RPBE on r²SCAN geometries gives the recoil ejection of ZnF from the surface of wz-ZnO(10-10) surface, modified from bare by replacing O with 2 F (0.7 nm⁻²) (kick along the outward normal to the group ZnF as a whole with ligands that it shared with its neighbours, which has 2 Zn-O, 1 Zn-F and 1 F-Zn bonds to the surface and whose Zn lies 1.36 Å below the highest atom, 1.34 nm² cell at 0 K) (remark: not checked against measurements) an E_removal (neutral ZnF to infinite separation, unrelaxed) of 4.49 eV.

RPBE on r²SCAN geometries gives the recoil ejection of HfF from the surface of HF-dosed clean amorphous HfO2, 0.8 HF/nm² (kick along the outward normal to the group HfF as a whole, which has 5 Hf-O bonds to the surface and whose Hf lies 2.00 Å below the highest atom, 1.19 nm² cell at 0 K) (remark: not checked against measurements; a learned potential made the glass) an E_removal (neutral HfF to infinite separation, unrelaxed) of 17.01 eV.

RPBE on r²SCAN geometries gives the recoil ejection of H from the surface of initially bare Cu(111), then modified (added H: 9.1 per nm²) (kick along the outward normal to the H atom, which has 3 H-Cu bonds to the surface and is outermost, 0.66 nm² cell at 0 K) (remark: the same calculation in r2SCAN missed its lab check on differences between elements' cohesive energies) an energy required to fully detach neutral H without re-optimisation of any atomic positions of 2.31 eV.

RPBE on r²SCAN geometries predicts that the recoil ejection of O from the surface of initially bare Ru(0001), then modified (added O: 7.9 per nm²) (kick along the outward normal to the O atom, which has 3 O-Ru bonds to the surface and is outermost, 0.76 nm² cell at 0 K) (remark: the same calculation in r2SCAN missed its lab check on differences between elements' cohesive energies) has an energy required to fully detach neutral O without re-optimisation of any atomic positions of 5.04 eV.

HSE06 on r²SCAN geometries gives the recoil ejection of H from the surface of hydroxylated β-Ga2O3(010), with 5.8 terminal OH and 5.8 bridging OH per nm² (kick along the outward normal to the H atom, which has 1 H-O bond to the surface and is outermost, 1.37 nm² cell at 0 K) (remark: not checked against measurements) an energy required to fully detach neutral H without re-optimisation of any atomic positions of 5.40 eV.

PBEsol on r²SCAN geometries gives the recoil ejection of F from the surface of HF-dosed clean amorphous InGaZnO4, 3.4 HF/nm² (kick along the outward normal to the F atom, which has 1 F-In bond to the surface and lies 0.90 Å below the highest atom, 1.16 nm² cell at 0 K) (remark: not checked against measurements; a learned potential made the glass) an energy required to fully detach neutral F without re-optimisation of any atomic positions of 5.35 eV.

RPBE on r²SCAN geometries gives the recoil ejection of H from the surface of Si(100)(2×1) with every dimer capped by OH on one atom and H on the other, the OH groups all on the same side of the row (kick along the outward normal to the H atom, which has 1 H-Si bond to the surface and lies 0.64 Å below the highest atom, 1.18 nm² cell at 0 K) (remark: the same calculation in r2SCAN missed its lab check on differences between elements' cohesive energies) an energy required to fully detach neutral H without re-optimisation of any atomic positions of 3.33 eV.

PBEsol on r²SCAN geometries predicts that the recoil ejection of SiCl(OH) from the surface of α-quartz SiO2(0001) with 9.7 geminal silanols per nm², 0.7 per nm² of which had OH swapped for Cl (kick along the outward normal to the group SiCl(OH) as a whole, which has 2 Si-O bonds to the surface and whose Si lies 1.60 Å below the highest atom, 1.44 nm² cell at 0 K) (remark: not checked against measurements) has an E_removal (neutral SiCl(OH) to infinite separation, unrelaxed) of 11.06 eV.

r²SCAN+rVV10 on r²SCAN geometries gives the recoil ejection of S from the surface of GaAs(100)-(2×2), ending in As-S pairs (kick along the outward normal to the S atom, which has 2 S-Ga and 1 S-As bonds to the surface and lies 0.35 Å below the highest atom, 1.28 nm² cell at 0 K) (remark: not checked against measurements) an energy required to fully detach neutral S without re-optimisation of any atomic positions of 6.07 eV.

r²SCAN gives the recoil ejection of Ti from the surface of TiN(100) with each replaced N exchanged for 2 O, 11.2 per nm², starting from the bare surface (kick along the outward normal to the Ti atom, which has 5 Ti-O bonds to the surface and lies 0.44 Å below the highest atom, 0.71 nm² cell at 0 K) (remark: not checked against measurements; the free atom's calculated spin isn't the real one's) an energy required to fully detach neutral Ti without re-optimisation of any atomic positions of 13.02 eV.

r²SCAN+rVV10 on r²SCAN geometries gives the recoil ejection of AlF from the surface of initially clean Al(110) with 1.1 F atoms added per nm² (kick along the outward normal to the group AlF as a whole, which has 7 Al-Al bonds to the surface and whose Al lies 1.68 Å below the highest atom, 0.90 nm² cell at 0 K) (remark: the same calculation in r2SCAN missed its lab check on differences between elements' cohesive energies) an E_removal (neutral AlF to infinite separation, unrelaxed) of 2.46 eV.

r²SCAN+rVV10 on r²SCAN geometries gives the recoil ejection of SiO3 from the surface of (10-10) surface of β-phase Si3N4, originally clean, then O-substituted (2 N replaced by 3 O, 3.0 per nm²) (kick along the outward normal to the group SiO3 as a whole with ligands that it shared with its neighbours, which has 1 Si-N and 3 O-Si bonds to the surface and whose Si lies 1.04 Å below the highest atom, 1.32 nm² cell at 0 K) (remark: not checked against measurements) an E_removal (neutral SiO3 to infinite separation, unrelaxed) of 18.49 eV.